{"compound": "InGaPSb", "space_group": "P3m1", "system": "-2% biaxial strain in the (0001) plane", "method": "PET-MAD-S 1.6 (machine-learned potential)", "remark": "without LO-TO splitting", "top optical phonon [cm⁻¹]": 309}
{"compound": "K2ClBr", "space_group": "R-3m", "system": "-3% biaxial strain in the (0001) plane, other dimensions held", "method": "vdW-DF2", "remark": "without LO-TO splitting", "top optical phonon [cm⁻¹]": 165}
{"compound": "LaInV2O8", "space_group": "#119", "method": "PET-MAD-S 1.6 (machine-learned potential)", "remark": "without LO-TO splitting", "top optical phonon [cm⁻¹]": 912}
{"compound": "Cr2Bi", "space_group": "I4/mmm", "method": "DFT (PBEsol)", "remark": "doubtful; without LO-TO splitting", "top optical phonon [cm⁻¹]": 300}